{"formula": "hexagonal K3Cr2F9", "sg": "P63/mmc, No. 194", "xc": "PBE+U", "lattice constant a [Å]": 5.909, "unit-cell edge length c [Å]": 14.81}
{"formula": "orthorhombic HfNbGe4", "sg": "F222, No. 22", "case": "+1.5% biaxial strain in the (001) plane", "xc": "PET-MAD-S 1.6 (machine-learned potential)", "E_strained − E_unstrained [meV atom⁻¹]": 4.670, "average in-plane stress (tensile positive) [GPa]": 2.867}
{"formula": "rhombohedral MgInAlO4", "sg": "R3m, No. 160", "case": "-2.4% uniaxial strain along [0001]", "xc": "SevenNet-l3i5 (machine-learned potential)", "volume per atom [Å³ per atom]": 11.4}
{"formula": "rhombohedral NaLiTaNbO6", "sg": "R3, No. 146", "case": "+0.75% biaxial strain in the (0001) plane", "xc": "DFT (PBE)", "CBM effective mass [m_0]": 1.17}
{"formula": "K3Cl2Br", "sg": "P-3m1", "case": "+2% biaxial strain in the (0001) plane, other dimensions held", "xc": "CHGNet 0.3.0 (machine-learned potential)", "remark": "without LO-TO splitting", "highest Γ-point phonon frequency [cm⁻¹]": 101}
{"formula": "güggenite (MgCu2O3)", "case": "+3% biaxial strain in the (001) plane", "xc": "CHGNet 0.3.0 (machine-learned potential)", "E_strained − E_unstrained [meV atom⁻¹]": 10.69, "average in-plane stress (tensile positive) [GPa]": 5.515}
{"formula": "monoclinic Li2H2OS", "sg": "Pm, No. 6", "xc": "DFT (PBE)", "remark": "doubtful: it includes the strain energy of another functional's geometry", "ΔHf [eV/atom]": -1.11}
{"formula": "ruthenium (Ru)", "xc": "optB88-vdW", "average DOS within approximately ±0.2 eV of the Fermi level [states/eV per atom]": 0.826, "average band velocity magnitude at EF [10⁵ m/s]": 6.733}
{"formula": "tetragonal Ti3Ta3C4N2", "sg": "P4mm, No. 99", "case": "+3.6% shear strain between [110] and [001]", "xc": "DFT (PBE)", "mean distance to the closest neighbouring atom [Å]": 2.177, "d_min(Ti–first shell) [Å]": 2.162, "maximum first-shell bond length around titanium [Å]": 2.199}
{"formula": "rhombohedral RuAg", "sg": "R-3m, No. 166", "xc": "DFT-LDA", "remark": "doubtful", "ΔHf [eV/atom]": 0.56}
{"formula": "trigonal CdCu3S2Se2", "sg": "P3m1, No. 156", "case": "at 8 GPa", "xc": "DFT (PBE)", "C33 [GPa]": 160.6, "C44 [GPa]": 6.82}
{"formula": "tetragonal MgZnS2", "sg": "P4/mmm, No. 123", "xc": "PET-MAD-S 1.6 (machine-learned potential)", "volume per atom [Å³ per atom]": 16.9}
{"formula": "LuTiAl2O6", "sg": "P4/mmm", "xc": "r2SCAN+rVV10", "average DOS within approximately ±0.2 eV of the Fermi level [states/eV per atom]": 0.252, "spin polarization P close to the Fermi level [%]": 100, "maximum local spin moment [Bohr magnetons]": 1.060}
{"formula": "monoclinic GeSi5N8", "sg": "Pm, No. 6", "case": "-3% biaxial strain in the (001) plane", "xc": "GFN1-xTB (tight binding)", "volume per atom [Å³ per atom]": 11.2}
{"formula": "monoclinic HfTaN", "sg": "Pm, No. 6", "xc": "DFT-LDA", "average DOS within approximately ±0.4 eV of the Fermi level [states/eV per atom]": 0.376}
{"formula": "rhombohedral HfVSe4", "sg": "R-3m, No. 166", "xc": "SCAN", "maximum local spin moment [Bohr magnetons]": 1.998}